At the HSE06 hybrid DFT level, Cd substituting for Li in LiBa2CuP2 (P-6m2) (1 in 4) (remark: doubtful: a missing or small moment may come from starting with too little spin, or none) shows a theoretical gap between filled and empty levels of 0.000 eV, a net spin moment of the cell of 0.000 μB and a largest spin moment on one atom of 0.000 μB.
At the DFT (PBEsol) level, Ga substituting for Si in HfRh4Zn2Si (P4/mmm) (site fraction 1/4) shows a density of states within about 0.4 eV of the Fermi level of 0.236 states/eV per atom.
According to PBEsol+DMFT, NbCo2 (Fd-3m) has a largest lasting moment of a d shell in the paramagnet of 0.246 μB and a largest instantaneous moment of a d shell of 1.753 μB.
According to M06-SX, a neutral S vacancy (site 3 of 3) in Cd3Zn3TeS3Se2 (Cm) (36-atom supercell) has a theoretical widest gap near the Fermi level of 2.166 eV and a theoretical gap between filled and empty levels of 2.166 eV.
At the DFT (PBEsol) level, the (110) surface of Ca2Nb2O7 (C2/m) (10.9 Å film) shows an ionization energy of 6.67 eV.
According to WC, Ta2CrFe3 (R-3m) has a density of states within about 0.4 eV of the Fermi level of 1.230 states/eV per atom, a spin polarisation near the Fermi level of -12.94 % and a largest spin moment on one atom of 0.726 μB.
According to vdW-DF-cx, the (100) surface plane of Ba2AgSbO6 (I4/m) (8.4 Å slab) has an electron affinity of 5.22 eV.
At the HSE06 hybrid DFT level, As substituting for Sn in KSnH (P-1) (1 in 12) shows a substitution energy of 0.32 eV.
According to HSE06 hybrid DFT, the (100) surface of YPd3Au4 (I4/mmm) (8.1 Å film) has a theoretical band gap of 0.00 eV.
According to r2SCAN+rVV10, Y2HfIr3 (P4/mmm) (remark: doubtful) has a density of states within about 0.4 eV of the Fermi level of 0.394 states/eV per atom.
At the vdW-DF2 level, HfAg3S4 (P-43m) shows a density of states within about 0.4 eV of the Fermi level of 0.707 states/eV per atom.
At the MACE-MPA-0 (machine-learned potential) level, a neutral As vacancy (site 7 of 8) in InGa3Al4As8 (Pm) (64-atom supercell, referenced to the pure elements) shows a formation energy of 2.53 eV.
At the HSE12 level, the (001) surface plane of Sr2In2Al (C2/m) (10.5 Å slab) shows a theoretical band gap of 0.00 eV.
According to TM, the (0001) surface of Au2Sb (P63/mmc) (4.3 Å film) (remark: doubtful) has a density of states within about 0.2 eV of the Fermi level of 0.644 states/eV per atom.
At the DFT (PBEsol) level, the (101) surface plane of HfTi2Al4 (I4/mmm) (16.6 Å slab) shows a density of states within about 0.2 eV of the Fermi level of 0.863 states/eV per atom.
According to DFT (PBEsol), the (010) surface plane of Ge5Si (P2_1/m) (slab thickness 8.0 Å, H-passivated) has an electron affinity of 3.36 eV.
According to HSE06 hybrid DFT, a film, in (101) orientation, of FePt4Pd (about 11 Å thick, with nickel in place of the outermost platinum) has a magnetic moment of 0.97 μB per atom.
At the r2SCAN meta-GGA level, PtTe (R-3m) shows a density of states within about 0.4 eV of the Fermi level of 0.420 states/eV per atom.
According to HSE06 hybrid DFT, Gd substituting for La (13-fold site) in La3Zn2 (I4/mmm) (site fraction 1/15) has a density of states within about 0.4 eV of the Fermi level of 0.736 states/eV per atom, a spin polarisation near the Fermi level of 3.39 %, a net spin moment of the cell of 7.218 μB and a largest spin moment on one atom of 7.463 μB.
According to MACE-MPA-0 (machine-learned potential), Sb4SiSe2S6 (R3m) has a volume of 27.7 Å³ per atom.
According to DD-r2SCANH, P substituting for Se (next to 2 Mg and 2 Zn) in Mg3Zn3S4Se2 (Cm) (site fraction 1/6) (remark: doubtful) has a theoretical widest gap near the Fermi level of 2.201 eV.
At the BEEF-vdW level, neutral interstitial H in CuGa5O8 (F-43m) (28-atom supercell) shows a density of states within about 0.4 eV of the Fermi level of 0.056 states/eV per atom, a net spin moment of the cell of 0.001 μB and a largest spin moment on one atom of 0.000 μB.
According to PBEsol0, BiGaO3 (Pcca) has a theoretical widest gap near the Fermi level of 3.751 eV and a theoretical gap between filled and empty levels of 3.751 eV.
According to optB86b-vdW, a neutral Zn vacancy (site 4 of 6) in MgZn6S7 (R3m) (42-atom cell, from the pure elements) (remark: doubtful: it includes the strain energy of another functional's geometry) has a formation energy of 4.16 eV.
At the HSE06 hybrid DFT level, Cd substituting for Zn (6-fold site) in ZrNiZn3 (P-1) (site fraction 1/18) shows a density of states within about 0.4 eV of the Fermi level of 0.439 states/eV per atom.
At the r2SCAN meta-GGA level, the (001) surface plane of BaSnF6 (barium hexafluorostannate) (Fm-3m) (13.6 Å slab) shows a surface energy of 0.25 J/m².
According to DFT (PBEsol), the (010) surface plane of FeBi2F8 (C2/m) (11.0 Å slab) has a surface energy of 0.37 J/m².
According to DFT (PBEsol), Au substituting for Si in wurtz-stannite Cu2CdSiS4 (site fraction 1/4) has a substitution energy of 3.35 eV.
At the HSE06 hybrid DFT level, SrZnOTe (Cmc2_1) shows a lattice constant a of 4.267 Å, a lattice constant b of 13.94 Å, a lattice constant c of 6.420 Å, a density of 5.159 g/cm³, a mean distance to the nearest neighbour of 2.271 Å and a shortest distance between two atoms of 1.955 Å.
At the BEEF-vdW level, the (100) surface plane of PtNi3Al4 (I4/mmm) (10.3 Å slab) (remark: doubtful: it includes the strain energy of another functional's geometry) shows a surface energy of 1.51 J/m².
At the HSE06 hybrid DFT level, the (11-20) surface plane of Mo3Ru5 (P-6m2) (5.5 Å slab) (remark: doubtful: it includes the strain energy of another functional's geometry) shows a surface energy of 3.03 J/m².
At the r2SCAN meta-GGA level, the (0001) surface of Sc3Rh2 (P-3m1) (16.6 Å film) shows a density of states within about 0.2 eV of the Fermi level of 0.738 states/eV per atom.